DFT results

Crystal, Space group, Case, Theory, Remark, Result
Cu1.75P0.25O, Pn-3m, random alloy, DFT (r2SCAN), "The cell didn't keep the structure that is given, since its atoms moved up to 1.4 Å from their sites, so its values are those of a distorted form", energy of mixing -63.5 meV atom⁻¹; Ω (regular solution model) -0.871 eV per shared site; mass density 5.89 g cm⁻³; excess volume over the linear Vegard interpolation between end members -1.7 %
Co2Mn0.5Nb0.5Ga, Fm-3m, statistically disordered mixed crystal, DFT (r2SCAN), -, energy of mixing -1.9 meV atom⁻¹; Ω (regular solution model) -0.030 eV per shared site; net spin moment ms 0.76 μB per atom; mass density 8.86 g cm⁻³; excess volume over the linear Vegard interpolation between end members 0.4 %